Computed values

## Ir1 O2 (space group Pa-3)
r2SCAN results
electronic density of states near the Fermi level (within about 0.4 eV): 0.615 states/eV per atom
Hill shear modulus: 156.9 GPa
Young's modulus (Voigt–Reuss–Hill average): 405.7 GPa
elastic stiffness c11: 504.7 GPa
elastic stiffness c12: 237.6 GPa
elastic stiffness c44: 174.7 GPa

## Fe2 Mn1 Pd4 Pt5 (space group Pmm2), +2% uniaxial strain along [010]
PBE results
electronic density of states near the Fermi level (within about 0.4 eV): 0.886 states/eV per atom
spin polarization near the Fermi level: -21.32 %
max. atomic spin moment m_s: 3.802 Bohr magnetons